{"compound": "atomic I adsorbed on Ru(0001) precovered with 1.3 dmpd per nm²", "system": "1.59 nm² cell, dmpd: 2,4-dimethylpentadienyl", "method": "r2SCAN+rVV10//rev-vdW-DF2", "remark": "the same calculation in rev-vdW-DF2 missed its lab check on clean surfaces", "adsorption energy (negative if bound) [eV]": -3.81}
{"compound": "ordered Hf₀.₅Zr₀.₅O₂", "space_group": "Pc", "system": "complex formed by Ti incorporated on the Hf sublattice and C incorporated on the O sublattice, polar orthorhombic phase, Hf and Zr in alternate (001) planes, charge +1, spin 1/2, on the O site with 2 Hf and 1 Zr at a mean 2.11 Å, about C1 symmetry, nucleus: O with 2 Hf at 2.12 to 2.24 Å and 2 Zr at 2.15 to 2.24 Å, 4.75 Å from the atom with the most spin", "method": "r2SCAN on HSE06 geometries", "remark": "this charge is never the stable one", "quadrupole coupling eQVzz/h of ¹⁷O [MHz]": -1.47, "net spin on the atom (in its Voronoi cell) [electrons]": 0.009}
{"compound": "(101)-oriented alpha-cristobalite SiO₂ with 4.9 Q3 Si-OH surface sites per nm²", "system": "band of the O-H stretch of OH bonded to Hf and Si (one mode per cell) at the reacting site after the step O-HfCl(OH)2* + H2O → O-Hf(OH)3* + HCl (earlier: HfCl4 binds at O-H and loses Cl as HCl, then H2O replaces the grafted group's Cl with OH, releasing HCl (twice)), cell area 1.6 nm²", "method": "r2SCAN+rVV10", "remark": "not checked against measurements; the product may have lower forms", "infrared intensity (per cell, field normal to the surface) [km/mol]": 13}
{"compound": "CuInP₂Se₆ monolayer, CuInP₂S₆ structure type", "system": "at +1% biaxial strain, in a form with the mobile ion in the middle plane, moved towards the phosphorus, on the polar form's lattice", "method": "r²SCAN", "remark": "not checked against measurements", "energy relative to the polar form [meV per 10-atom cell]": 176.47}
{"compound": "germanium (Ge)", "system": "substitutional Pd, total magnetization (μB): 1 for q = -1, 0 for q = -2", "method": "HISS", "remark": "the spin is unsure; this method missed its lab check", "transition level above valence band (-1/-2) [eV]": 0.82, "transition level below conduction band (-1/-2) [eV]": 0.25}
{"compound": "P on Se's site in free-standing monolayer WSe2 (2H) under 2% biaxial compression", "method": "rev-vdW-DF2", "remark": "depends on the cell's size; a carrier spreads over the cell; not checked against measurements", "formation energy when neutral (from black P and solid Se) [eV]": 1.30}
{"compound": "TiO₂:Be,Sb (rutile, 1 Be_Ti + 2 Sb_Ti in 16 f.u.)", "system": "lowest-energy configuration found, zero stress, space group P1", "method": "r2SCAN+rVV10", "remark": "not checked against measurements; the rutile cell is partly reconstructed; the rutile cell can't hold a distortion that may lower it", "mean bond length of Ti [Å]": 1.946, "shortest bond of Ti [Å]": 1.794, "effective coordination number of Ti": 5.7, "largest displacement of Ti from its ideal site [Å]": 0.24, "mean bond length of Sb [Å]": 1.976, "shortest bond of Sb [Å]": 1.910}
{"compound": "tetragonal STO", "space_group": "I4/mcm", "system": "Ni incorporated on the Ti sublattice, charge -1, spin 1/2, about C1 symmetry, nucleus: Ni with 6 O at 1.90 to 2.06 Å, part of the defect and with the most spin", "method": "r2SCAN on HSE06 geometries", "remark": "not checked against measurements; some of the distortion may be the host's own", "quadrupole coupling eQVzz/h of ⁶¹Ni [MHz]": -36.5}
{"compound": "aqueous cleavage of the Si-O bond of Si(OH)3-OPO(OH)2 (a cluster model of phosphosilicate glass) by HF with HCl", "system": "associative reaction path, 1 M etchant as a preformed complex, 3 added explicit waters", "method": "ωB97M-V/C-PCM//B3LYP-D4", "remark": "this method missed its lab check", "Gibbs energy of the reactant complex relative to the separated reactants (25 °C) [kJ/mol]": -11.5, "Gibbs energy of the first transition state relative to the separated reactants (Si-F forms and H transfer, 25 °C) [kJ/mol]": 38.6, "Gibbs energy of the intermediate relative to the separated reactants (adduct, 25 °C) [kJ/mol]": -29.6, "Gibbs energy of the second transition state relative to the separated reactants (Si-O breaks, 25 °C) [kJ/mol]": -12.0, "Gibbs energy of the product complex relative to the separated reactants (25 °C) [kJ/mol]": -23.5}
{"compound": "a-InGaZnO (In:Ga:Zn = 1:2:1)", "system": "Zn atom (bonded to 4 O; 3.63 Å from the defect) at interstitial H (charge -1; as H on metal; nearest metals In at 1.7 Å, Ga at 2.5 Å, Ga at 3.1 Å, Ga at 3.1 Å and In at 3.2 Å)", "method": "r²SCAN", "remark": "not checked against measurements; a learned potential made the glass; usually not the lowest form at this charge; without the cell's charged background, about 0.2 eV higher per unit of positive charge; with the core hole its sign may differ", "initial-state Zn 1s binding-energy shift (relative to its element's mean in the defect-free film) [eV]": 0.16, "initial-state Zn 1s binding-energy shift (relative to the same atom without the defect) [eV]": -0.17}
{"compound": "amorphous In-Ga-O with In:Ga = 1:2", "system": "O atom (bonded to 3 Ga; 3.82 Å from the defect) at an O vacancy (charge 0; the missing O was bonded to 3 Ga; nearest metals Ga at 1.5 Å, In at 2.2 Å, Ga at 2.8 Å, Ga at 2.9 Å and Ga at 3.4 Å)", "method": "HSE06 on r2SCAN geometries", "remark": "such values missed their lab check; a learned potential made the glass", "quadrupole coupling C_Q of ¹⁷O [MHz]": 6.00}
{"compound": "scission of surface-bound Al(CH₃)₂Cl₂ into surface-bound Al(CH₃)Cl₂ and CH₃ on the Al/Ru termination of RuAl(110)", "method": "r2SCAN+rVV10//rev-vdW-DF2", "remark": "this method puts whole depositions too far uphill; a bond is so stretched that an adsorbate may be little more than its pieces; the slab's lower magnetic state isn't used", "reaction energy (each species adsorbed separately) [eV]": -0.63}
{"compound": "a-InGaZnO (In:Ga:Zn = 2:1:1)", "system": "O atom (neighbours Zn at 1.87 Å (which has 4 O), Ga at 1.95 Å (5 O), Zn at 2.07 Å (4 O), In at 2.28 Å (5 O); 2.17 Å from the defect) at an O vacancy (charge +2; the missing O was bonded to 1 In, 1 Ga and 2 Zn; nearest metals Zn at 1.9 Å, Ga at 2.0 Å, In at 2.0 Å, Zn at 2.7 Å and Zn at 3.7 Å), spectrum broadened by 1 eV, photon energies calibrated using the experimental ZnO peak", "method": "LAK with a full core hole on r2SCAN geometries", "remark": "not checked against measurements; a learned potential made the glass; includes a lasting rearrangement of the glass", "peak cross-section of the O K-edge absorption (1st of 2 peaks) [Mb]": 1.16, "peak cross-section of the O K-edge absorption (2nd of 2 peaks) [Mb]": 0.45}
{"compound": "amorphous Ga-Zn-O with Ga:Zn = 5:1", "system": "O atom (bonded to 2 Ga; 2.30 Å from the defect) at an O vacancy holding one H (charge +1; as H on metal; the missing O was bonded to 3 Ga; nearest metals Ga at 1.8 Å, Ga at 2.1 Å, Ga at 2.9 Å, Ga at 3.1 Å and Ga at 3.7 Å)", "method": "HSE06 on r2SCAN geometries", "remark": "such values missed their lab check; a learned potential made the glass; includes a lasting rearrangement of the glass", "quadrupole coupling C_Q of ¹⁷O [MHz]": -6.60}
{"compound": "O vacancy in the near-interface region of amorphous HfO₂ on a single WS₂ layer", "system": "5.1 Å from interface 2 in a-HfO₂, coordinated by 3 Hf", "method": "r2SCAN+rVV10", "remark": "one site in one model; one charge is only metastable; the defect moves or rebonds away from this site; not converged with the cell's size; a lower structure may be missing; the same calculation in HSE06 missed its lab check", "transition level above valence band of monolayer WS2 (+2/+1) [eV]": 4.73, "transition level above valence band of monolayer WS2 (+2/0) [eV]": 3.40}
{"compound": "interstitial O near the interface of amorphous HfO2 on amorphous SiO2", "system": "1.3 Å into the amorphous HfO2 from interface 1, bonded to 3 Hf at charge +1, bonded to 1 Hf + 1 Si at charge -2", "method": "HSE", "remark": "one site in one model; its depth differs with its charge; this method missed its lab check", "isotropic O-17 hyperfine coupling of the atom with the most spin (charge state -1) [MHz]": -42.2}
{"compound": "the gas-phase ion-pair formation e⁻ + W(NtBu)2(NMe2)2 → W(NtBu)2(NMe2)⁻ + NMe2⁺ (rearranged) + e⁻", "method": "ωB97M-V//ωB97X-D3(BJ)", "remark": "not checked against measurements; far from the other functionals", "thermochemical threshold energy at 0 K [eV]": 8.10}
{"compound": "solid Al(C9H16NO2)3 (C9H16NO2 has SMILES CCOCCN=C(C)C=C(C)[O-])", "system": "molecular crystal, SG P21/c, 4 f.u./primitive cell, hypothetical packing modeled on the Ga analog", "method": "rev-vdW-DF2", "mean Al-O bond length [Å]": 1.886, "mean Al-N bond length [Å]": 2.052, "shortest intermolecular H-H contact [Å]": 2.11, "shortest intermolecular C-H contact [Å]": 2.75, "shortest intermolecular O-H contact [Å]": 2.48}
{"compound": "clean Mo(110) surface", "system": "band of the antisymmetric stretch of H bonded to Mo and Si (mixed with the symmetric stretch of H bonded to Mo and Si; 4 modes per cell) at the reacting site after the step Si2H6 → SiH3* + SiH3*, cell area 1.1 nm²", "method": "r2SCAN+rVV10", "remark": "not checked against measurements; the product may have lower forms", "infrared intensity (per cell, field normal to the surface) [km/mol]": 3.6}
{"compound": "CuAu-I ordered InGaAs2", "space_group": "P-4m2", "system": "vacancy of As next to interstitial H, In and Ga in alternate (001) planes (the real alloy is mostly random), charge +2, C2v symmetry, local vibrational mode: the 3rd highest of 3, a bend or wag of H across its bonds to In and In", "method": "PBEsol at r2SCAN's lattice", "remark": "the structure may be metastable in r2SCAN", "harmonic wavenumber (64-site cell, one k-point) [cm-1]": 526}
{"compound": "reaction Cu(cyclo[CCHCHCHCH])(P(CH3)3)* → Cu(P(CH3)3)* + cyclo[CCHCHCHCH]* on Al/Cu-terminated θ-CuAl2(101)", "method": "rev-vdW-DF2", "remark": "this method puts whole depositions too far uphill", "reaction energy (each species adsorbed separately) [eV]": -0.52}
{"compound": "a bilayer of SnSSe (Se-Sn-S from the bottom) on SnSe2 midway between AbC AcB and AbC BaC stacking", "system": "sites lettered from the bottom, anions in capitals, strained to a common lattice", "method": "optB86b-vdW", "remark": "not checked against measurements", "electrostatic potential step (vacuum above minus below) [mV]": -329.6}
{"compound": "BP (F-43m) at a substitutional Be doping level of 6.7×10²⁰ cm⁻³ (B-site dopant fraction x = 1.56%)", "system": "periodic dopants in charge state q = 0, undoped lattice parameters from r2SCAN, w/o SOC", "method": "TASK on r2SCAN geometries", "remark": "the same calculation in HSE06 missed its lab check", "optical effective mass (undoped host with as many holes in rigid bands) [m_e]": 0.354, "unscreened plasma energy (undoped host with as many holes in rigid bands) [eV]": 1.62}
{"compound": "amorphous Ga-Zn-O with Ga:Zn = 2:1", "system": "14 O atoms (those within 4 Å of the defect) at an O vacancy holding one H (charge -1; as H on metal; the missing O was bonded to 3 Ga; nearest metals Ga at 1.2 Å, Ga at 1.8 Å, Ga at 2.8 Å, Ga at 2.9 Å and Zn at 3.5 Å)", "method": "r²SCAN", "remark": "not checked against measurements; a learned potential made the glass; metals trap two of the electrons; without the cell's charged background, about 0.2 eV higher per unit of positive charge", "mean initial-state O 1s binding-energy shift (relative to the same atoms without the defect) [eV]": -0.05}